According to r²SCAN, Rb₂Hg₇ in P3̄m1 has a worst-axis resistivity scaling figure of merit ρ_0 × λ of 29.7 ×10⁻¹⁶ Ω m².
According to r²SCAN, Yb₄O₄Se₃ in C2/m has a worst-axis resistivity scaling figure of merit ρ_0 × λ of 149 ×10⁻¹⁶ Ω m² and a transport spin polarization P_t of 51 %.
According to r²SCAN, La6AgSn in I4/mmm has a worst-axis resistivity scaling figure of merit ρ_0 × λ of 34.7 ×10⁻¹⁶ Ω m².
At the r²SCAN level, Na₂Hf₂ZrS₆ in C2/m shows a worst-axis resistivity scaling figure of merit ρ_0 × λ of 296 ×10⁻¹⁶ Ω m².
At the r²SCAN level, HfTi₃C₂S₂ in P3m1 shows a worst-axis resistivity scaling figure of merit ρ_0 × λ of 48.5 ×10⁻¹⁶ Ω m².
According to r²SCAN, CaNiCu₂ in R3̄m has a worst-axis resistivity scaling figure of merit ρ_0 × λ of 22.0 ×10⁻¹⁶ Ω m².
At the r²SCAN level, BaIr₂Si₂ in Fddd shows a worst-axis resistivity scaling figure of merit ρ_0 × λ of 36.8 ×10⁻¹⁶ Ω m².
According to r²SCAN, V₂MoGe in P4₂/mmc has a worst-axis resistivity scaling figure of merit ρ_0 × λ of 29.2 ×10⁻¹⁶ Ω m².
At the r²SCAN level, LaCoGa₂ in Cmmm shows a worst-axis resistivity scaling figure of merit ρ_0 × λ of 51.6 ×10⁻¹⁶ Ω m².
According to r²SCAN, Ca₂CoB₁₀ in Pbam has a worst-axis resistivity scaling figure of merit ρ_0 × λ of 394 ×10⁻¹⁶ Ω m².
According to r²SCAN, Hf₂Cr₄Zn₃C₃ in C2/c has a worst-axis resistivity scaling figure of merit ρ_0 × λ of 47.0 ×10⁻¹⁶ Ω m².
According to r²SCAN, CaRh₂GaP in I4mm has a worst-axis resistivity scaling figure of merit ρ_0 × λ of 20.7 ×10⁻¹⁶ Ω m².
At the r²SCAN level, Zr₂RuRh in P4/mmm shows a worst-axis resistivity scaling figure of merit ρ_0 × λ of 10.4 ×10⁻¹⁶ Ω m².
According to r²SCAN, Sc₄Ni₂Ga₅ in P2/m has a worst-axis resistivity scaling figure of merit ρ_0 × λ of 27.1 ×10⁻¹⁶ Ω m².
According to r²SCAN, YbCu₂Ge₂ in I4/mmm has a worst-axis resistivity scaling figure of merit ρ_0 × λ of 14.6 ×10⁻¹⁶ Ω m².
At the r²SCAN level, ScZrMnCo₃ in R3m shows a worst-axis resistivity scaling figure of merit ρ_0 × λ of 15.2 ×10⁻¹⁶ Ω m² and a transport spin polarization P_t of 24 %.
According to r²SCAN, Sc₄RhIn₃ in P4/mmm has a worst-axis resistivity scaling figure of merit ρ_0 × λ of 27.2 ×10⁻¹⁶ Ω m².
According to r²SCAN, Sm₂CdGe₂ in P4/mbm has a worst-axis resistivity scaling figure of merit ρ_0 × λ of 42.1 ×10⁻¹⁶ Ω m².
At the r²SCAN level, Ba₃Zn₃Ga₂ in Cmcm shows a worst-axis resistivity scaling figure of merit ρ_0 × λ of 65.7 ×10⁻¹⁶ Ω m².
At the r²SCAN level, TaNb2Rh in Ama2 shows a worst-axis resistivity scaling figure of merit ρ_0 × λ of 17.1 ×10⁻¹⁶ Ω m².
At the r²SCAN level, NbVP in P-62m shows a worst-axis resistivity scaling figure of merit ρ_0 × λ of 48.7 ×10⁻¹⁶ Ω m².
At the r²SCAN level, Sc2RuAl4Ge2 in I4/mmm shows a worst-axis resistivity scaling figure of merit ρ_0 × λ of 22.9 ×10⁻¹⁶ Ω m².
At the r²SCAN level, Sc₁₁Ag₄Al₉ in Cmmm shows a worst-axis resistivity scaling figure of merit ρ_0 × λ of 44.0 ×10⁻¹⁶ Ω m².
According to r²SCAN, Zr2Co3Ni4 in Fmmm has a worst-axis resistivity scaling figure of merit ρ_0 × λ of 17.4 ×10⁻¹⁶ Ω m² and a transport spin polarization P_t of 12 %.
According to r²SCAN, Ce₄CNH₂ in P2/m has a worst-axis resistivity scaling figure of merit ρ_0 × λ of 86.3 ×10⁻¹⁶ Ω m².
At the r²SCAN level, TaCu2Zn3 in P4/mmm shows a worst-axis resistivity scaling figure of merit ρ_0 × λ of 15.1 ×10⁻¹⁶ Ω m².
At the r²SCAN level, Ti2MnPdPt2Al2 in P-4m2 shows a worst-axis resistivity scaling figure of merit ρ_0 × λ of 20.0 ×10⁻¹⁶ Ω m².
According to r²SCAN, La₂Ni₂Pd in P4/mbm has a worst-axis resistivity scaling figure of merit ρ_0 × λ of 19.5 ×10⁻¹⁶ Ω m².
At the r²SCAN level, BaCuAl₆ in P4/mmm shows a worst-axis resistivity scaling figure of merit ρ_0 × λ of 37.7 ×10⁻¹⁶ Ω m².
According to r²SCAN, FeRh₃Ga₂ in P3̄m1 has a worst-axis resistivity scaling figure of merit ρ_0 × λ of 19.3 ×10⁻¹⁶ Ω m² and a transport spin polarization P_t of 64 %.
According to r²SCAN, TiAu₂Zn₃ in C2/m has a worst-axis resistivity scaling figure of merit ρ_0 × λ of 57.8 ×10⁻¹⁶ Ω m².
At the r²SCAN level, Sr₁₀Pd in C2/m shows a worst-axis resistivity scaling figure of merit ρ_0 × λ of 116 ×10⁻¹⁶ Ω m² and a transport spin polarization P_t of -5 %.